Calculated properties

anatase TiO2, Mg_Ti-H_i pair, charge 0, spin 1/2, about Cs symmetry, nucleus: Mg with 6 O at 2.04 to 2.18 Å, part of the defect, 2.18 Å from the atom with the most spin by HSE06 (remark: this charge is never the stable one; the isotropic part lacks core polarization) -> isotropic ²⁵Mg hyperfine coupling a 1.47 MHz, axial ²⁵Mg hyperfine coupling b (A∥ = a + 2b) -0.26 MHz